First-principles data

| formula | symmetry | case | method | remark | result |
|---|---|---|---|---|---|
| B2Ir2Sr | Fddd | Al-on-B substitution (Al_B), on 1 of 12 sublattice sites | rev-vdW-DF2 | - | near-Fermi-level density of states (DOS, window half-width ≈ 0.4 eV) 0.208 states/eV per atom |
| InNp2Pd2 | P4/mbm | Sn-on-In substitution (Sn_In), on 1 of 6 sublattice sites | DFT (PBEsol) | not the ground state | substitutional energy -0.50 eV |
| AuBr2Se6 | P-1 | - | v2-sregTM | doubtful: the average over energy may be far from the value at the Fermi level itself, and can even change the other way | near-Fermi-level density of states (DOS, window half-width ≈ 0.4 eV) 0.294 states/eV per atom |
| GeSeSnTe | R3m | (11-20) slab, 8.4 Å thick | HSE06@PBE | - | calculated minimum vertical band gap 1.343 eV |
| CsRu2As2 | I4/mmm | (101) surface, 15.5 Å film | r2SCAN+D3(BJ)-ATM | - | surface energy γ 1.24 J/m² |
| GaMgRhZr | F-43m | - | MS0 | - | near-Fermi-level density of states (DOS, window half-width ≈ 0.4 eV) 0.422 states/eV per atom |
| O4RhTa | P2/c | (001) slab, 5.1 Å thick | DFT (PBEsol) | doubtful: the gap is so narrow that the bands may be crossed or inverted | calculated energy gap 0.03 eV |
| Ag2I4Zn | Pmn21 | - | DFT (r2SCAN) | - | a 9.095 Å; lattice parameter b 7.689 Å; length of lattice vector c 7.330 Å |
| Pt4S3Se5 | Pm | two-dimensional structure, 2 layers thick | rVV10 | doubtful | E_vac − E_VBM 5.26 eV |
| AgBiSn | I4mm | - | OFR2 | doubtful: it includes the strain energy of another functional's geometry | ΔHf 0.13 eV/atom |
| NiRuSi | P3m1 | - | AM05 | doubtful: it includes the strain energy of another functional's geometry | ΔHf -0.51 eV/atom |
| GeHfO8Ti2 | Immm | P-on-O substitution (P_O) (next to 1 Hf and 2 Ti), on 1 of 32 sublattice sites | Hartree-Fock | doubtful: the cell isn't fully relaxed | total spin magnetic moment of the cell 1 μ_B; largest on-site spin moment 1.161 μ_B |
| Rh3Ti5 | P4/mmm | Hf-on-Ti substitution (Hf_Ti) (site 1 of 3), on 1 of 20 sublattice sites | DFT (r2SCAN) | - | a 3.086 Å; length of lattice vector c 12.84 Å; mean distance between the dopant and its 8 nearest neighbours 2.701 Å; change in average atomic volume 1.115 % |
| SSe3Sn2 | Cm | two-dimensional structure, thickness 1 layer | HLE16 | doubtful | electron affinity (EA) 6.24 eV |
| FeIrTi2 | Fm-3m | neutral Ir vacancy (V_Ir), supercell of 32 atoms | r2SCAN+rVV10 | doubtful | near-Fermi-level density of states (DOS, window half-width ≈ 0.4 eV) 0.532 states/eV per atom; degree of spin polarisation around EF 33.42 %; total spin magnetic moment of the cell 4.234 μ_B; largest on-site spin moment 1.999 μ_B |
| VSn2Se6 | P-31m | sheet, 1 layer | r2SCAN+rVV10 | doubtful: it includes the strain energy of another functional's geometry | ΔHf -0.43 eV/atom |
| FrLuS2 | - | (11-20) slab, roughly 8 angstroms thick, using the ordered phase's crystallographic axes, outermost francium atoms replaced by cesium | hybrid DFT (HSE06) | - | electron affinity (EA) 1.48 eV |
| alpha-CuInSe2 | - | S-on-Se substitution (S_Se), on 1 of 16 sublattice sites | hybrid DFT (HSE06) | doubtful: it includes the strain energy of another functional's geometry | substitutional energy -0.05 eV |
| ε-FeSi-type NiSi | - | Rh-on-Si substitution (Rh_Si), on 1 of 16 sublattice sites | DFT-LDA | doubtful: it includes the strain energy of another functional's geometry | substitutional energy -1.67 eV |
| α-cristobalite O2Si | - | Au-on-Si substitution (Au_Si), with 12.5% gold | DFT (r2SCAN) | - | total spin magnetic moment of the cell 1 μ_B; largest on-site spin moment 0.251 μ_B |
| AgMgSn | I4/mmm | (110) slab, 4.5 Å thick | hybrid DFT (HSE06) | - | near-Fermi-level density of states (DOS, window half-width ≈ 0.2 eV) 0.204 states/eV per atom |
| NdTe3 | Cmcm | two-dimensional structure, thickness 1 layer | rVV10 | - | magnetic moment 0.75 μB/atom |
| Al3AuLa2Pd4 | P-4m2 | - | DFT (r2SCAN) | - | a 4.287 Å; length of lattice vector c 10.87 Å |
| Co2Ga3RhZr3 | P-62m | (10-10) slab, 18.0 Å thick | hybrid DFT (HSE06) | - | calculated energy gap 0.00 eV |
| AgAlAu4Zn2 | R-3m | neutral Zn on the Ag site (Zn_Ag), supercell of 32 atoms | BEEF-vdW | - | near-Fermi-level density of states (DOS, window half-width ≈ 0.4 eV) 0.263 states/eV per atom |
| Ba2Au6ZnGa | R-3m | - | DFT (r2SCAN) | - | near-Fermi-level density of states (DOS, window half-width ≈ 0.2 eV) 0.415 states/eV per atom |
| HfN2O3Zr2 | Cm | neutral N vacancy (V_N) (site 3 of 4), vs. pure elements, 32 atoms/cell | DFT-LDA | doubtful: it includes the strain energy of another functional's geometry | defect formation energy 5.24 eV |
| AuInNi2Sb | P3m1 | neutral Ni interstitial (Ni_i), vs. pure elements, 45 atoms/cell | hybrid DFT (HSE06) | doubtful: it includes the strain energy of another functional's geometry | defect formation energy -0.16 eV |
| Al2Ti3W | P4/mmm | Cr-on-W substitution (Cr_W), on 1 of 4 sublattice sites | hybrid DFT (HSE06) | - | substitutional energy 1.06 eV |
| La4Ir3RhAu2 | Cm | - | DFT (r2SCAN) | - | density 11.53 g cm⁻³; ⟨dNN⟩ 2.795 Å; a 8.082 Å; lattice parameter b 7.997 Å; length of lattice vector c 7.539 Å; β (conventional cell) 105.5 degrees |
| Ni3Si3Y | I4/mmm | neutral Ni vacancy (V_Ni) (5-fold site), supercell of 28 atoms | r2SCAN-L | - | near-Fermi-level density of states (DOS, window half-width ≈ 0.4 eV) 0.421 states/eV per atom |
| Al6Co2Ni3Ru | Pmm2 | - | BLYP | doubtful: it includes the strain energy of another functional's geometry | ΔHf -0.62 eV/atom |